Relaxed structures from a DFT study of a C vacancy near the interface of SiO2 on 4H-SiC(1-100)

They can include metastable forms and reference structures, such as a clean host or a free molecule. Learned potentials proposed many of the starting structures, and made any amorphous part.

A periodic cell (C79H4O69Si112, charge +4), relaxed in r2SCAN:
264
Lattice="12.3112 0 0 0 10.0772 0 -0.1149 0.7693 25.09" pbc="T T T"
Si 7.618 5.168 0.146
Si 4.503 5.296 0.128
C 4.614 7.202 0.133
C 7.78 7.071 0.16
C 1.491 7.189 0.222
H 3.039 10.04 0.159
Si 10.746 5.138 0.339
Si 1.48 5.301 0.285
C 10.739 7.031 0.344
C 6.077 4.582 1.037
Si 6.165 7.793 1.018
Si 6.082 2.693 1.121
Si 12.302 2.656 1.139
Si 3.024 2.791 1.098
C 9.129 4.541 1.145
Si 3.056 7.777 1.107
C 6.173 9.669 1.145
Si 9.198 2.693 1.218
C 12.298 4.546 1.167
C 3.036 4.687 1.174
Si 9.212 7.785 1.186
Si 12.293 7.78 1.167
C 3.047 9.642 1.184
C 9.196 9.666 1.168
C 12.238 9.65 1.178
Si 1.502 0.206 2.027
Si 4.591 0.212 2.004
C 1.532 2.099 2.023
C 4.552 2.11 1.998
Si 7.666 0.18 2.073
Si 10.735 0.194 2.081
C 7.633 2.111 2.066
C 10.747 2.089 2.067
Si 5.987 5.277 2.768
C 6.158 7.124 2.841
Si 9.251 5.249 2.872
Si 12.293 5.218 2.928
Si 3.034 5.27 2.923
C 9.204 7.113 2.943
C 12.285 7.112 2.932
C 3.058 7.152 2.908
Si 7.661 2.556 3.834
Si 1.518 2.713 3.804
Si 4.564 2.709 3.78
Si 10.76 2.703 3.822
C 1.516 4.605 3.839
C 4.607 4.605 3.804
C 10.718 4.594 3.823
Si 7.665 7.743 3.806
Si 10.765 7.745 3.841
Si 1.517 7.762 3.819
Si 4.589 7.77 3.787
C 1.505 9.647 3.814
C 7.671 9.628 3.841
C 10.739 9.631 3.846
C 4.601 9.655 3.796
Si -0.021 0.193 4.721
Si 3.048 0.195 4.697
Si 6.122 0.178 4.708
Si 9.214 0.168 4.734
C 3.051 2.092 4.696
C 6.112 2.103 4.696
C 9.212 2.095 4.722
C 12.286 2.091 4.708
Si 1.512 5.239 5.614
Si 4.586 5.248 5.582
Si 10.755 5.241 5.601
C 1.515 7.131 5.603
C 4.601 7.136 5.568
C 7.673 7.12 5.58
C 10.753 7.125 5.607
Si 7.68 5.269 5.704
C 6.129 4.594 6.448
Si -0.025 2.714 6.483
Si 3.046 2.715 6.471
Si 6.128 2.704 6.476
Si 9.215 2.702 6.509
C 3.061 4.606 6.49
C 9.219 4.594 6.481
C 12.274 4.603 6.497
Si -0.02 7.754 6.507
Si 3.056 7.756 6.487
Si 6.121 7.759 6.478
Si 9.228 7.755 6.496
C -0.025 9.639 6.497
C 3.052 9.643 6.479
C 6.137 9.644 6.48
C 9.215 9.64 6.504
C 4.593 2.089 7.332
C 1.503 2.089 7.36
C 7.669 2.089 7.361
C 10.756 2.092 7.396
Si 1.512 10.271 7.382
Si 4.588 10.27 7.364
Si 7.676 10.27 7.381
Si 10.762 10.268 7.403
C 6.148 7.13 8.242
Si -0.038 5.238 8.283
Si 3.054 5.237 8.283
Si 6.124 5.245 8.251
Si 9.213 5.246 8.285
C -0.034 7.126 8.289
C 3.065 7.129 8.271
C 9.213 7.13 8.266
Si 1.494 2.706 9.132
Si 4.59 2.717 9.089
Si 7.665 2.718 9.132
C 7.66 4.605 9.108
C 4.604 9.63 9.131
Si 10.771 2.714 9.183
C 1.492 4.595 9.154
C 4.612 4.606 9.168
C 10.728 4.603 9.217
Si 4.621 7.748 9.153
Si 1.517 7.752 9.165
Si 7.678 7.764 9.157
Si 10.737 7.752 9.191
C 1.509 9.638 9.161
C 7.685 9.649 9.152
C 10.762 9.64 9.181
C 3.055 2.059 9.928
C 6.115 2.086 9.968
C 9.203 2.086 10.029
Si 3.063 10.239 10.027
Si 6.134 10.279 10.012
C -0.01 2.099 10.118
Si -0.013 10.268 10.1
Si 9.23 10.269 10.06
Si 1.486 5.245 10.927
Si 7.632 5.26 10.853
C 1.519 7.132 10.939
C 4.669 7.135 10.937
C 7.681 7.147 10.937
Si 4.633 5.245 10.993
Si 10.744 5.254 11.02
C 10.707 7.14 10.996
Si 3.036 2.719 11.628
Si 6.042 2.705 11.708
Si 9.265 2.672 11.778
C 3.032 4.602 11.757
C 9.079 4.56 11.829
Si 3.107 7.711 11.795
Si -0.026 7.757 11.831
C 3.082 9.583 11.805
C 6.148 9.704 11.783
C 9.233 9.693 11.847
Si -0.005 2.756 11.93
C -0.049 4.641 11.941
C 6.202 4.569 11.876
Si 6.178 7.814 11.853
Si 9.179 7.813 11.892
C -0.015 9.621 11.89
C 4.517 2.106 12.609
C 1.623 2.043 12.684
C 7.578 2.129 12.681
C 10.733 2.069 12.742
Si 1.568 10.205 12.728
Si 4.593 10.29 12.686
Si 7.683 10.307 12.714
Si 10.781 10.267 12.83
O 8.713 4.905 13.171
O 3.286 6.939 13.239
O 12.228 7.097 13.321
Si 7.118 4.503 13.547
Si 2.987 5.354 13.48
O 6.392 7.479 13.465
O 8.967 7.526 13.508
Si 0.067 5.504 13.652
H 10.665 2.476 13.763
O 7.411 2.855 13.857
O 2.118 2.517 13.963
H 4.636 9.831 14.087
Si 3.763 2.789 14.166
O 1.556 5.242 14.2
O 1.728 9.683 14.236
O 7.631 9.694 14.211
O 4.009 4.413 14.327
Si 7.661 8.059 14.373
O 10.822 9.8 14.379
O 11.35 5.062 14.796
O 6.631 5.097 14.907
O 4.229 2.075 15.499
Si 1.755 8.968 15.699
O 2.788 7.712 15.755
O 7.643 7.77 15.949
Si 11.183 9.38 15.927
O 0.227 8.485 15.961
O 11.003 3.071 16.444
Si 11.315 4.659 16.378
Si 6.095 5.151 16.452
O 5.066 6.397 16.476
O 9.937 8.64 16.594
O 11.508 0.593 16.811
O 2.268 10.081 16.764
Si 3.974 7.509 16.863
Si 4.19 2.82 16.955
O 5.481 3.764 16.997
O 2.942 3.84 17.065
O 0.442 4.917 17.106
O 10.109 5.441 17.089
O 4.608 9.009 17.118
O 7.421 5.257 17.303
Si 8.499 8.326 17.267
Si 11.685 2.019 17.475
O 0.924 2.412 17.706
Si 1.52 3.915 17.819
Si 3.569 10.129 17.752
O 4.153 1.552 17.955
Si 8.805 5.52 18.045
O 7.759 9.62 17.951
O 3.234 7.079 18.242
O 8.677 7.129 18.376
O 11.015 2.139 18.932
O 8.909 4.355 19.183
O 3.159 9.571 19.217
O 1.793 4.337 19.353
Si 8.014 10.196 19.482
Si 3.317 7.993 19.581
O 9.589 9.775 19.593
O 7.889 1.771 19.774
O 4.803 7.76 20.171
Si 8.565 3.217 20.319
O 11.686 8.132 20.332
Si 11.278 2.144 20.53
O 2.084 7.579 20.516
O 7.021 9.303 20.466
Si 10.679 9.364 20.704
Si 1.191 4.323 20.847
O 0.2 3.06 21.017
Si 6.116 8.06 21.047
O 11.543 10.698 21.036
O 9.9 2.755 21.122
O 0.37 5.713 21.076
Si 0.594 7.317 21.063
O 6.942 6.668 21.238
O 7.776 4.143 21.447
O 2.434 4.131 21.919
O 9.683 8.972 21.925
Si 7.793 5.615 22.131
O 9.237 6.395 22.367
O 5.532 8.345 22.538
O 0.575 7.885 22.582
Si 9.371 7.877 23.015
O 2.934 8.947 23.094
Si 2.736 4.494 23.45
Si 1.399 8.791 23.603
Si 4.475 8.938 23.567
O 4.088 5.416 23.735
O 7.301 5.452 23.702
O 0.781 10.311 23.678
O 4.945 10.508 23.735
O 7.643 0.901 23.843
O 10.496 0.875 23.88
O 1.456 5.409 23.897
O 8.017 8.263 23.906
H 10.626 5.451 24.032
O 10.618 8.137 24.054
Si 11.991 1.05 24.532
Si 6.165 1.129 24.517
Si 9.069 1.217 24.563
O 2.865 3.263 24.556
O 5.97 2.738 24.741
O -0.095 2.668 24.757
O 9.067 2.836 24.812

A periodic cell (C79H4O69Si112, charge -4), relaxed in r2SCAN:
264
Lattice="12.3112 0 0 0 10.0772 0 -0.1149 0.7693 25.09" pbc="T T T"
Si 7.625 5.152 0.21
Si 4.556 5.268 0.194
C 7.759 7.062 0.223
C 4.608 7.19 0.165
H 3.04 10.035 0.186
Si 1.47 5.288 0.339
C 1.493 7.185 0.25
Si 10.734 5.145 0.371
C 10.748 7.037 0.382
C 6.067 4.566 0.997
Si 6.118 2.711 1.146
Si 3.039 2.786 1.145
C 9.156 4.539 1.072
Si 6.167 7.762 1.102
Si 9.162 2.719 1.238
Si 12.282 2.656 1.184
C 12.298 4.538 1.187
C 3.034 4.676 1.179
Si 9.218 7.741 1.236
Si 3.069 7.762 1.153
Si 12.274 7.759 1.206
C 3.047 9.632 1.207
C 9.194 9.647 1.192
C 12.237 9.639 1.209
C 6.173 9.65 1.172
Si 4.607 0.209 2.038
C 1.529 2.089 2.038
C 4.556 2.105 2.008
Si 1.504 0.199 2.056
Si 7.667 0.225 2.115
Si 10.712 0.191 2.117
C 7.631 2.087 2.053
C 10.739 2.085 2.083
C 3.058 7.136 2.925
C 6.147 7.124 2.863
Si 6.335 5.128 3.022
Si 3.078 5.244 2.959
Si 12.264 5.194 2.972
C 9.216 7.109 2.955
C 12.293 7.1 2.951
Si 8.948 5.102 3.076
Si 1.519 2.717 3.828
Si 4.601 2.73 3.811
Si 7.664 3.035 3.826
C 1.521 4.602 3.839
C 4.577 4.604 3.811
C 10.756 4.59 3.831
Si 1.517 7.743 3.821
Si 4.632 7.742 3.77
Si 7.672 7.723 3.818
Si 10.726 7.719 3.824
C 1.506 9.634 3.831
C 4.599 9.637 3.811
Si 10.723 2.724 3.852
C 7.673 9.63 3.855
C 10.742 9.617 3.866
Si 3.064 0.192 4.693
Si 6.137 0.219 4.699
Si 9.2 0.211 4.73
Si 12.276 0.191 4.718
C -0.018 2.081 4.717
C 3.046 2.083 4.705
C 6.106 2.075 4.693
C 9.224 2.067 4.734
Si 7.669 5.113 5.308
Si 1.51 5.219 5.61
Si 4.615 5.216 5.57
Si 10.718 5.211 5.583
C 1.515 7.119 5.614
C 4.605 7.121 5.577
C 7.671 7.124 5.603
C 10.745 7.11 5.616
Si 6.131 2.728 6.421
Si 3.052 2.71 6.464
Si 9.208 2.724 6.459
Si 12.275 2.71 6.478
C 3.051 4.597 6.504
C 6.108 4.593 6.483
C 9.223 4.59 6.502
C 12.277 4.597 6.51
Si 3.073 7.737 6.465
Si 6.164 7.735 6.455
Si 9.182 7.731 6.472
Si 12.271 7.736 6.485
C -0.027 9.625 6.505
C 3.05 9.628 6.485
C 6.131 9.631 6.486
C 9.218 9.627 6.512
C 4.59 2.079 7.338
Si 4.6 10.268 7.334
Si 7.673 10.265 7.348
C 1.5 2.077 7.367
C 7.665 2.081 7.353
C 10.758 2.086 7.412
Si 1.509 10.261 7.36
Si 10.746 10.271 7.377
Si 6.131 5.22 8.196
Si 9.204 5.221 8.224
Si 3.063 5.218 8.271
Si 12.259 5.22 8.272
C -0.036 7.116 8.296
C 3.064 7.115 8.277
C 6.145 7.114 8.255
C 9.213 7.116 8.279
Si 1.49 2.697 9.118
Si 4.597 2.71 9.066
Si 7.665 2.711 9.094
C 7.657 4.594 9.105
Si 1.515 7.74 9.139
Si 4.629 7.729 9.127
Si 7.676 7.745 9.13
C 4.597 9.615 9.128
Si 10.752 2.718 9.172
C 1.492 4.587 9.163
C 4.61 4.595 9.19
C 10.731 4.606 9.231
Si 10.727 7.745 9.167
C 1.503 9.627 9.162
C 7.681 9.633 9.151
C 10.758 9.635 9.182
C 3.054 2.046 9.924
C 6.112 2.069 9.965
C 9.196 2.079 10.027
Si 3.063 10.227 9.994
Si 6.132 10.264 9.981
Si 9.215 10.274 10.031
C -0.011 2.097 10.121
Si -0.024 10.271 10.069
Si 7.651 5.233 10.829
Si 1.485 5.233 10.911
C 1.52 7.125 10.941
C 4.663 7.112 10.941
C 7.682 7.133 10.947
Si 4.647 5.217 10.971
Si 10.719 5.255 11.009
C 10.715 7.149 11.005
Si 3.035 2.7 11.604
Si 6.071 2.678 11.698
Si 9.207 2.688 11.781
C 3.031 4.587 11.763
C 9.122 4.565 11.783
Si 3.111 7.695 11.772
Si -0.029 7.761 11.806
Si 6.174 7.799 11.824
C 3.074 9.567 11.801
C 6.138 9.675 11.769
C 9.22 9.692 11.843
Si -0.015 2.753 11.918
C -0.043 4.649 11.942
C 6.209 4.55 11.868
Si 9.177 7.813 11.867
C -0.02 9.624 11.889
C 4.518 2.092 12.597
C 7.603 2.118 12.636
Si 4.592 10.276 12.645
C 1.611 2.05 12.653
C 10.733 2.087 12.719
Si 1.566 10.225 12.672
Si 7.649 10.33 12.664
Si 10.759 10.292 12.775
O 8.702 4.939 13.167
O 3.271 6.929 13.246
O -0.061 7.108 13.326
Si 2.984 5.334 13.45
Si 7.154 4.444 13.509
O 6.381 7.5 13.474
O 8.98 7.567 13.52
Si 0.089 5.506 13.605
H 10.661 2.477 13.743
O 7.312 2.834 13.899
O 2.122 2.512 13.967
Si 3.765 2.776 14.114
H 4.621 9.831 14.059
O 1.563 5.249 14.22
O 1.708 9.733 14.224
O 7.613 9.729 14.196
O 3.995 4.404 14.347
Si 7.658 8.099 14.326
O 10.819 9.837 14.37
O 11.389 5.1 14.81
O 6.653 5.114 14.871
O 4.194 2.088 15.497
O 2.788 7.758 15.745
Si 1.753 9.014 15.653
O 7.654 7.823 15.933
Si 11.185 9.421 15.886
O 0.234 8.529 15.978
Si 11.327 4.695 16.365
Si 6.103 5.172 16.375
O 11.011 3.108 16.467
O 5.073 6.429 16.453
O 9.961 8.686 16.616
O 2.273 10.112 16.748
O 11.517 0.628 16.8
Si 3.984 7.545 16.828
Si 4.18 2.857 16.914
O 5.469 3.805 16.974
O 2.939 3.877 17.101
O 10.106 5.467 17.075
O 4.619 9.047 17.093
O 0.431 4.943 17.159
Si 8.504 8.361 17.239
O 7.399 5.287 17.29
Si 11.69 2.044 17.479
O 0.93 2.437 17.721
Si 3.576 10.165 17.721
O 4.156 1.591 17.939
Si 1.52 3.944 17.856
Si 8.79 5.542 18.018
O 7.778 9.649 17.963
O 3.247 7.12 18.211
O 8.677 7.153 18.345
O 11.025 2.149 18.936
O 8.906 4.357 19.133
O 3.17 9.606 19.187
O 1.806 4.347 19.387
Si 8.018 10.208 19.512
Si 3.33 8.025 19.564
O 9.593 9.801 19.622
O 7.887 1.797 19.771
O 4.825 7.797 20.109
Si 8.551 3.264 20.325
O 11.695 8.174 20.345
Si 11.273 2.168 20.546
O 2.075 7.607 20.455
O 6.999 9.33 20.464
Si 10.664 9.377 20.768
Si 1.203 4.359 20.9
O 11.538 0.649 21.037
O 0.191 3.099 20.998
O 0.375 5.754 21.048
O 9.896 2.798 21.099
Si 0.606 7.362 21.095
Si 6.1 8.071 21.08
O 6.93 6.683 21.19
O 7.768 4.208 21.4
O 9.66 8.983 21.944
O 2.423 4.159 21.953
Si 7.797 5.678 22.166
O 9.24 6.457 22.293
O 5.449 8.325 22.512
O 0.628 7.93 22.576
Si 9.367 7.896 23.095
O 2.937 8.976 23.117
Si 2.731 4.532 23.526
O 4.061 5.459 23.727
O 7.301 5.5 23.678
Si 1.414 8.804 23.689
Si 4.474 8.923 23.656
O 0.761 10.312 23.689
O 4.996 10.477 23.726
O 7.654 0.899 23.865
O 10.495 0.862 23.893
O 1.429 5.432 23.903
O 7.981 8.23 23.89
H 10.796 5.563 24.029
O 10.65 8.136 24.043
Si 11.974 1.039 24.597
Si 6.181 1.115 24.59
Si 9.072 1.206 24.64
O 2.849 3.269 24.565
O 5.93 2.716 24.738
O -0.091 2.656 24.776
O 9.113 2.823 24.812

A periodic cell (C79H4O69Si112, charge -4), relaxed in r2SCAN:
264
Lattice="12.3112 0 0 0 10.0772 0 -0.1149 0.7693 25.09" pbc="T T T"
Si 7.606 5.138 0.18
Si 4.513 5.268 0.168
C 7.739 7.049 0.213
C 4.586 7.186 0.155
H 3.019 10.029 0.18
Si 1.434 5.274 0.346
C 1.47 7.172 0.252
Si 10.686 5.124 0.406
C 10.724 7.014 0.399
C 6.03 4.562 0.97
Si 6.097 2.693 1.133
Si 3.017 2.778 1.141
C 9.092 4.51 1.068
Si 3.047 7.756 1.149
Si 6.149 7.766 1.076
Si 12.261 2.642 1.19
Si 9.147 2.702 1.231
C 12.266 4.522 1.203
C 3.012 4.67 1.175
Si 12.251 7.743 1.215
C 3.03 9.626 1.202
C 6.154 9.645 1.155
C 9.178 9.619 1.192
C 12.221 9.624 1.212
Si 9.192 7.706 1.255
Si 4.59 0.202 2.028
C 1.516 2.08 2.039
C 4.543 2.1 1.999
C 7.61 2.052 2.042
Si 1.488 0.188 2.057
Si 7.653 0.192 2.102
Si 10.696 0.17 2.121
C 10.719 2.069 2.089
Si 6.251 5.206 2.849
C 6.123 7.146 2.847
C 3.046 7.133 2.923
Si 3.072 5.244 2.953
Si 12.235 5.179 2.99
C 9.172 7.076 2.977
C 12.274 7.085 2.96
Si 8.75 5.01 3.193
Si 1.518 2.711 3.83
Si 4.606 2.73 3.801
Si 7.743 2.88 3.801
C 1.522 4.596 3.838
C 4.619 4.613 3.785
Si 1.502 7.735 3.827
Si 7.66 7.73 3.822
Si 10.701 7.689 3.83
Si 4.61 7.756 3.768
C 1.502 9.627 3.831
C 4.595 9.644 3.801
Si 10.729 2.716 3.86
C 10.73 4.568 3.867
C 7.663 9.627 3.855
C 10.734 9.594 3.867
Si 3.062 0.195 4.695
Si 6.133 0.222 4.7
Si 9.204 0.179 4.741
Si 12.272 0.178 4.724
C 9.231 2.038 4.749
C -0.014 2.068 4.72
C 3.059 2.089 4.699
C 6.131 2.095 4.678
Si 7.76 5.189 5.453
Si 1.519 5.215 5.612
Si 4.632 5.229 5.564
Si 10.742 5.203 5.602
C 1.518 7.116 5.615
C 4.609 7.131 5.571
C 7.671 7.142 5.618
C 10.747 7.101 5.627
Si 6.151 2.733 6.423
Si -0.022 2.705 6.484
Si 3.063 2.713 6.464
Si 9.217 2.713 6.479
C -0.016 4.592 6.521
C 3.075 4.6 6.489
C 6.15 4.611 6.455
C 9.249 4.585 6.539
Si 3.072 7.743 6.471
Si 9.198 7.736 6.491
Si 12.277 7.734 6.496
Si 6.158 7.753 6.469
C -0.023 9.622 6.507
C 3.059 9.634 6.48
C 6.139 9.644 6.483
C 9.225 9.623 6.52
C 4.609 2.092 7.332
Si 4.606 10.277 7.338
C 1.516 2.076 7.368
C 7.673 2.082 7.361
C 10.768 2.084 7.414
Si 1.518 10.257 7.365
Si 7.681 10.264 7.36
Si 10.756 10.268 7.388
Si 6.143 5.232 8.198
Si -0.036 5.221 8.281
Si 3.081 5.223 8.266
Si 9.228 5.223 8.262
C -0.028 7.115 8.301
C 3.074 7.119 8.274
C 6.15 7.123 8.256
C 9.221 7.117 8.288
Si 1.503 2.699 9.124
Si 4.609 2.716 9.074
Si 7.674 2.712 9.111
C 7.665 4.598 9.11
Si 1.524 7.743 9.14
Si 4.634 7.736 9.133
Si 7.684 7.752 9.139
C 4.607 9.622 9.127
Si 10.765 2.719 9.182
C 1.512 4.59 9.161
C 4.626 4.596 9.175
C 10.747 4.606 9.239
Si 10.738 7.747 9.178
C 1.514 9.627 9.159
C 7.691 9.636 9.151
C 10.767 9.637 9.187
C 3.067 2.048 9.923
C 6.121 2.073 9.969
C 9.207 2.082 10.032
Si 3.07 10.233 10.003
Si 6.144 10.268 9.992
Si 9.221 10.279 10.042
C 0 2.099 10.119
Si -0.008 10.274 10.078
Si 7.657 5.237 10.839
Si 1.5 5.236 10.913
C 1.531 7.127 10.94
C 4.671 7.111 10.938
Si 4.659 5.214 10.97
Si 10.731 5.253 11.02
C 7.689 7.136 10.95
C 10.724 7.147 11.008
Si 3.051 2.704 11.605
Si 6.074 2.681 11.704
Si 9.216 2.688 11.788
C 3.045 4.592 11.762
C 9.132 4.567 11.789
Si 3.123 7.698 11.775
Si -0.019 7.763 11.808
Si 6.178 7.803 11.827
C 3.085 9.568 11.803
C 6.144 9.674 11.772
C 9.23 9.691 11.846
Si -0.004 2.751 11.917
C -0.028 4.647 11.942
C 6.218 4.554 11.872
Si 9.188 7.815 11.872
C -0.011 9.624 11.889
C 1.62 2.048 12.646
C 4.525 2.089 12.604
C 7.61 2.116 12.634
C 10.744 2.085 12.72
Si 1.575 10.23 12.663
Si 4.602 10.273 12.651
Si 7.656 10.334 12.658
Si 10.768 10.289 12.774
O 8.71 4.942 13.174
O 3.283 6.931 13.248
O -0.05 7.107 13.327
Si 7.162 4.445 13.512
Si 2.995 5.337 13.45
O 6.389 7.497 13.475
O 8.99 7.566 13.524
Si 0.104 5.506 13.604
H 10.676 2.473 13.745
O 7.319 2.838 13.903
O 2.126 2.521 13.964
Si 3.768 2.776 14.115
H 4.637 9.833 14.068
O 1.575 5.252 14.225
O 1.716 9.734 14.219
O 7.623 9.73 14.194
Si 7.665 8.102 14.323
O 4.003 4.405 14.351
O 10.826 9.839 14.373
O 11.398 5.096 14.806
O 6.656 5.119 14.873
O 4.192 2.085 15.5
Si 1.757 9.017 15.646
O 2.792 7.76 15.743
O 7.657 7.82 15.93
Si 11.19 9.419 15.885
O 0.24 8.53 15.978
Si 11.327 4.693 16.358
Si 6.102 5.171 16.374
O 11.008 3.107 16.468
O 5.072 6.427 16.464
O 9.965 8.684 16.618
O 2.274 10.115 16.745
O 11.516 0.624 16.805
Si 3.982 7.544 16.83
Si 4.181 2.854 16.915
O 5.469 3.804 16.975
O 2.939 3.875 17.108
O 10.106 5.466 17.068
O 4.618 9.044 17.107
O 0.429 4.941 17.157
Si 8.507 8.359 17.233
O 7.397 5.285 17.293
Si 11.686 2.041 17.478
O 0.924 2.435 17.727
Si 3.572 10.166 17.721
O 4.156 1.591 17.944
Si 1.517 3.941 17.853
Si 8.791 5.543 18.012
O 7.776 9.645 17.958
O 3.234 7.119 18.21
O 8.68 7.152 18.343
O 11.014 2.14 18.934
O 8.91 4.358 19.13
O 3.154 9.608 19.187
O 1.795 4.344 19.387
Si 8.005 10.209 19.503
Si 3.313 8.027 19.558
O 9.577 9.802 19.634
O 7.872 1.799 19.757
O 4.806 7.8 20.112
Si 8.539 3.262 20.311
O 11.684 8.173 20.339
Si 11.256 2.162 20.542
O 2.062 7.606 20.455
O 6.981 9.337 20.458
Si 10.652 9.373 20.77
Si 1.181 4.355 20.892
O 11.522 0.646 21.044
O 0.169 3.096 20.997
O 0.358 5.752 21.041
O 9.877 2.79 21.096
Si 0.591 7.359 21.087
Si 6.086 8.076 21.071
O 6.923 6.69 21.174
O 7.747 4.205 21.384
O 9.659 8.961 21.95
O 2.396 4.15 21.952
Si 7.772 5.673 22.148
O 9.221 6.436 22.303
O 5.441 8.323 22.51
O 0.607 7.917 22.574
Si 9.357 7.877 23.099
O 2.915 8.964 23.113
Si 2.695 4.522 23.521
Si 4.454 8.918 23.643
O 4.022 5.459 23.712
O 7.244 5.499 23.652
Si 1.391 8.79 23.687
O 0.747 10.3 23.692
O 4.972 10.476 23.716
O 10.483 0.837 23.894
O 7.639 0.881 23.857
O 1.391 5.412 23.913
O 7.97 8.224 23.889
H 10.748 5.532 24.066
O 10.633 8.108 24.059
Si 11.959 1.023 24.601
Si 6.166 1.107 24.572
Si 9.058 1.176 24.637
O 2.835 3.262 24.562
O 5.926 2.711 24.726
O -0.11 2.641 24.783
O 9.098 2.791 24.814
